Calculated properties

| compound | case | theory | restoring force on the SiO group at t = 47.76 fs [eV/Å] | restoring force on the SiO group at t = 63.71 fs [eV/Å] | restoring force on the SiO group at t = 87.63 fs [eV/Å] | restoring force on the SiO group at t = 124.79 fs [eV/Å] |
|---|---|---|---|---|---|---|
| initially bare β-Si3N4(10-10), then modified (2 N replaced by 3 O: 6.0 per nm²) | recoil ejection of SiO from the surface, kick along the outward normal to the group SiO as a whole with ligands that it shared with its neighbours, which has 3 Si-O and 1 O-Si bonds to the surface and whose Si lies 2.42 Å below the highest atom, 1.32 nm² cell at 0 K, one trajectory after a recoil of 29.02 eV | r²SCAN molecular dynamics | 4.07 | 3.16 | 0.86 | 0.13 |